| Formula | Symmetry | Case | Functional | Remark | Al 2p core-level shift relative to the perfect crystal [eV] |
|---|---|---|---|---|---|
| alpha-Al2O3 | - | oxygen vacancy complexed with a gallium-on-aluminum substitution (V_O–Ga_Al), charge +2, atom: Al with 5 O at 1.78 to 1.93 Å, 2.2 Å from the defect | HSE06 ΔSCF on r2SCAN geometries | such values missed their lab check, which had only other elements | 1.07 |
| wurtzite AlN | P63mc | vacancy of Al next to a vacancy of N, charge -2, atom: Al with 3 N at 1.90 to 1.91 Å, 1.8 Å from the defect | HSE06 ΔSCF on r2SCAN geometries | such values missed their lab check, which had only other elements | -0.62 |